r²SCAN predicts that Pb2TeS [Cm] has a mean distance between the lead site and the 4 closest atoms of 3.063 Å.
PBEsol gives CPb$_2$O$_6$ [C2, no. 5] a mean distance between the lead site and the 4 closest atoms of 2.171 Å.
PBE gives PbGeSi$_4$N$_8$ [Pm, no. 6] a mean distance between the lead site and the 4 closest atoms of 2.101 Å.
r²SCAN gives Cd$_5$PbS$_6$ [Cm, no. 8] a mean distance between the lead site and the 4 closest atoms of 2.818 Å.